{"compound": "thermal ALD cycle Ru(Me-amd)2(CO)2 / purge / H2O / purge for Ru on Ru(10-11)", "system": "doses: 10 Pa for 2 s then 100 Pa for 10 s, with 5 s purges, Me-amd: N,N'-dimethylacetamidinate", "method": "a mean-field microkinetic model on rev-vdW-DF2 (worse than guessing on published processes)", "remark": "this model missed its lab check; the precursor already loosens a ligand as it lands; the model has no sink for the precursor's carbon, so any that stays limits growth; rests on which adsorbates are assumed to crowd each other; the precursor may go on decomposing, so the real window may end far lower; the film may be impure", "bottom of the ALD process temperature window, scan of 50–400 °C [°C]": 225}